Computed values

Ta3Nb2W4 in No. 12 by r²SCAN => ε2^inter(3 eV) 19, ε2^inter(5 eV) 21
MgPt2Zn3 in No. 191 by r²SCAN => ε2^inter(0.5 eV) 69, ε2^inter(0.75 eV) 29, ε2^inter(1 eV) 26, ε2^inter(1.25 eV) 20, ε2^inter(1.5 eV) 18, ε2^inter(2 eV) 13
Y3Mg2RuIr2Zn in Amm2 by r²SCAN => ε2^inter(0.5 eV) 60, ε2^inter(0.75 eV) 47, ε2^inter(1 eV) 39, ε2^inter(1.25 eV) 35, ε2^inter(1.5 eV) 30, ε2^inter(2 eV) 25
FeCoGa2 in No. 123 by r²SCAN => ε2^inter(0.5 eV) 8.4, ε2^inter(0.75 eV) 17, ε2^inter(1 eV) 24, ε2^inter(1.25 eV) 29, ε2^inter(1.5 eV) 31, ε2^inter(2 eV) 22
La2Y3Ag3 in Immm by r²SCAN => ε2^inter(3 eV) 7.4, ε2^inter(5 eV) 4.5
Mo6PtGe in No. 200 by r²SCAN => ε2^inter(3 eV) 25, ε2^inter(5 eV) 11
W2IrB2 in No. 71 by r²SCAN => ε2^inter(3 eV) 19, ε2^inter(5 eV) 13
Sr2Pd4BiAs3 in No. 115 by r²SCAN => ε2^inter(0.5 eV) 98, ε2^inter(0.75 eV) 38, ε2^inter(1 eV) 29, ε2^inter(1.25 eV) 25, ε2^inter(1.5 eV) 16, ε2^inter(2 eV) 7.2
AgCu2TiS4 in No. 121 by r²SCAN => ε2^inter(0.5 eV) 15, ε2^inter(0.75 eV) 12, ε2^inter(1 eV) 5.2, ε2^inter(1.25 eV) 3.1, ε2^inter(1.5 eV) 2.2, ε2^inter(2 eV) 7.4
Pd8PTe2 in No. 12 by r²SCAN => ε2^inter(0.5 eV) 80, ε2^inter(0.75 eV) 47, ε2^inter(1 eV) 30, ε2^inter(1.25 eV) 25, ε2^inter(1.5 eV) 20, ε2^inter(2 eV) 14
SnBi2Se in No. 11 by r²SCAN+rVV10 => ε2^inter(3 eV) 16, ε2^inter(5 eV) 6.1
Ti5NbIn4 in No. 123 by r²SCAN => ε2^inter(0.5 eV) 39, ε2^inter(0.75 eV) 39, ε2^inter(1 eV) 34, ε2^inter(1.25 eV) 30, ε2^inter(1.5 eV) 30, ε2^inter(2 eV) 21
Zr3RhIr2 in Immm by r²SCAN => ε2^inter(0.5 eV) 38, ε2^inter(0.75 eV) 40, ε2^inter(1 eV) 30, ε2^inter(1.25 eV) 27, ε2^inter(1.5 eV) 24, ε2^inter(2 eV) 24
SrPt4Si4 in No. 97 by r²SCAN => ε2^inter(0.5 eV) 32, ε2^inter(0.75 eV) 14, ε2^inter(1 eV) 9.5, ε2^inter(1.25 eV) 11, ε2^inter(1.5 eV) 10, ε2^inter(2 eV) 9.4
Pd5Te6 in No. 12 by r²SCAN => ε2^inter(0.5 eV) 140, ε2^inter(0.75 eV) 76, ε2^inter(1 eV) 49, ε2^inter(1.25 eV) 31, ε2^inter(1.5 eV) 20, ε2^inter(2 eV) 8.9
HfZr2Zn in P4/mmm by r²SCAN => ε2^inter(3 eV) 15, ε2^inter(5 eV) 10